Q: What does harmonic transition-state theory on rev-vdW-DF2 give for the elementary step CH3CH* + * → CH2CH* + H* on tetragonal WSi2(112) with Si termination (remark: this method missed its lab check on barriers)?
A: The log10 of the reverse rate constant in s⁻¹ at 300 °C, per site at unit coverages is 3.5.

Task: estimate the r2SCAN ΔSCF result for a Ga atom (neighbours O at 1.81, 1.84, 1.86 and 1.89 Å; nearest metal Zn at 3.12 Å) in a-InGaZnO4 at a low density of 5.53 g/cm³ (quenched structure 8, no defects) (remark: not checked against measurements; a learned potential made the glass).
Answer: Ga 2p XPS binding energy shift vs. the mean over Ga atoms in the defect-free film 0.29 eV

Task: estimate the HSE06 at r2SCAN's lattice result for interstitial H in CuAu-I ordered InGaAs2 (P-4m2) (In and Ga in alternate (001) planes (the real alloy is mostly random), charge +1, Cs symmetry, local vibrational mode: the highest of 3, mainly a stretch of As-H) (remark: rough, as the stretch pulls hard on its neighbours).
Answer: harmonic wavenumber for a supercell of 64 lattice sites with single-k-point sampling 2065 cm⁻¹

Q: What does r2SCAN+rVV10 give for tetragonal (P42/nmc) ZrO2 with Al on 6.25% of the cation sites and compensating vacancies on 1.56% of the O sites (clamped to the polar phase's (111) plane at 0% biaxial strain, in its own lowest orientation, one quasi-random Zr30Al2O63 cell) (remark: this method missed its lab check)?
A: The average clamped static dielectric constant is 41.8, the clamped out-of-plane static dielectric constant, with the fourfold axis tilted about 55° from the normal is 36.4, the smallest principal static relative permittivity, strain-clamped is 19.0, the intermediate principal low-frequency dielectric constant at constant strain, ionic plus electronic is 46.1 and the largest principal static dielectric constant at fixed strain is 60.3.